With HSE06 on r²SCAN geometries, we obtain for a Zn atom (bonded to 5 O; to 4 O without the defect; 2.91 Å from the defect) at interstitial H (charge +1; as a hydroxyl; nearest metals Ga at 2.3 Å, Zn at 2.6 Å, Zn at 2.9 Å, Zn at 3.6 Å and Zn at 3.6 Å) in InGaZnO₄ in a low-density amorphous state at 5.53 g/cm³ (remark: such values missed their lab check; a learned potential made the glass; includes a lasting rearrangement of the glass) a ⁶⁷Zn quadrupolar coupling constant C_Q of -27.6 MHz.